Computed values

r²SCAN shifted to the HSE06 gap run on BaSrZnN2 (No. 107) finished: theoretical absorption threshold measured from the band-gap energy = 0.16 eV, photon energy at which the direct absorption coefficient reaches 10 μm⁻¹ = 2.49 eV, η_max of an ideal 0.5 μm thick solar cell (direct transitions only) = 25.7 %
r²SCAN shifted to the HSE06 gap run on NaLi2Cu2O4 (No. 12) finished: theoretical absorption threshold measured from the band-gap energy = 0.22 eV, photon energy at which the direct absorption coefficient reaches 10 μm⁻¹ = 2.06 eV, η_max of an ideal 0.5 μm thick solar cell (direct transitions only) = 19.8 %
r²SCAN+rVV10 shifted to the HSE06 gap run on ordered Mg0.5Hg0.5Se (No. 33) finished: theoretical absorption threshold measured from the band-gap energy = 0.05 eV, photon energy at which the direct absorption coefficient reaches 10 μm⁻¹ = 2.87 eV, linear absorption coefficient (direct transitions, 589 nm) = 4.7 per μm, η_max of an ideal 0.5 μm thick solar cell (direct transitions only) = 26.3 %
r²SCAN+rVV10 shifted to the HSE06 gap run on Ag2PuBr8 (No. 12) finished: theoretical absorption threshold measured from the band-gap energy = 0.29 eV, photon energy at which the direct absorption coefficient reaches 10 μm⁻¹ = 1.98 eV, η_max of an ideal 0.5 μm thick solar cell (direct transitions only) = 23.4 %
r²SCAN shifted to the HSE06 gap with spin–orbit coupling run on Bi2Cu2ZrO4Se2 (I4/mmm) finished: theoretical absorption threshold measured from the band-gap energy = 0.30 eV, photon energy at which the direct absorption coefficient reaches 10 μm⁻¹ = 1.77 eV, linear absorption coefficient (direct transitions, 589 nm) = 30 per μm, η_max of an ideal 0.5 μm thick solar cell (direct transitions only) = 21.9 %
r²SCAN shifted to the HSE06 gap run on CeDyS3 (No. 62) (remark: 4f levels left out) finished: theoretical absorption threshold measured from the band-gap energy = 0.08 eV, photon energy at which the direct absorption coefficient reaches 10 μm⁻¹ = 3.57 eV, linear absorption coefficient (direct transitions, 589 nm) = 8.1 per μm, η_max of an ideal 0.5 μm thick solar cell (direct transitions only) = 28.2 %
r²SCAN shifted to the HSE06 gap run on MnS (Amm2) finished: theoretical absorption threshold measured from the band-gap energy = 0.38 eV, photon energy at which the direct absorption coefficient reaches 10 μm⁻¹ = 3.16 eV, linear absorption coefficient (direct transitions, 589 nm) = 0.00 per μm, η_max of an ideal 0.5 μm thick solar cell (direct transitions only) = 5.4 %
r²SCAN+rVV10 shifted to the HSE06 gap run on ordered Hg0.2Cd0.8Te (No. 160) finished: theoretical absorption threshold measured from the band-gap energy = 0.05 eV, photon energy at which the direct absorption coefficient reaches 10 μm⁻¹ = 2.38 eV, linear absorption coefficient (direct transitions, 589 nm) = 6.0 per μm, η_max of an ideal 0.5 μm thick solar cell (direct transitions only) = 30.2 %
r²SCAN shifted to the HSE06 gap run on Tl4PuO5 (No. 87) finished: theoretical absorption threshold measured from the band-gap energy = 0.27 eV, photon energy at which the direct absorption coefficient reaches 10 μm⁻¹ = 2.91 eV, linear absorption coefficient (direct transitions, 589 nm) = 0.90 per μm, η_max of an ideal 0.5 μm thick solar cell (direct transitions only) = 14.2 %
r²SCAN+rVV10 shifted to the HSE06 gap run on C15H8O7S (P-1) finished: theoretical absorption threshold measured from the band-gap energy = 0.05 eV, photon energy at which the direct absorption coefficient reaches 10 μm⁻¹ = 2.30 eV, linear absorption coefficient (direct transitions, 589 nm) = 0.00 per μm, η_max of an ideal 0.5 μm thick solar cell (direct transitions only) = 16.5 %
r²SCAN+rVV10 shifted to the HSE06 gap run on Tl3PaSn2S6 (No. 12) finished: theoretical absorption threshold measured from the band-gap energy = 0.29 eV, photon energy at which the direct absorption coefficient reaches 10 μm⁻¹ = 2.52 eV, linear absorption coefficient (direct transitions, 589 nm) = 1.2 per μm, η_max of an ideal 0.5 μm thick solar cell (direct transitions only) = 18.8 %
r²SCAN+rVV10 shifted to the HSE06 gap run on Pb5S2I6 (No. 12) finished: theoretical absorption threshold measured from the band-gap energy = 0.38 eV, photon energy at which the direct absorption coefficient reaches 10 μm⁻¹ = 3.26 eV, linear absorption coefficient (direct transitions, 589 nm) = 0.00 per μm, η_max of an ideal 0.5 μm thick solar cell (direct transitions only) = 6.7 %